Computed values

At the HSE06 level, Al3As4Ga5P4 [P-1] (remark: doubtful: it includes the strain energy of another functional's geometry) shows a mixing energy relative to Al2PAs and Ga2PAs in the C2/m structure of 13.51 meV atom⁻¹.
According to HISS+SOC, Al5As4Ga3P4 [P1] (remark: doubtful: it includes the strain energy of another functional's geometry) has a mixing energy relative to Al2PAs and Ga2PAs in the C2/m structure of 20.82 meV atom⁻¹.